Crystal	Space group	System	Method	Result
BaPbTa2O6	P4/mmm	-2% biaxial strain in the (001) plane	WC	D(E) averaged from about 0.2 eV below to about 0.2 eV above EF 0.321 states/eV per atom
Ta3W	Immm	-	TPSS	D(E) averaged from about 0.2 eV below to about 0.2 eV above EF 0.927 states/eV per atom; ⟨vF⟩ 5.025 10⁵ m/s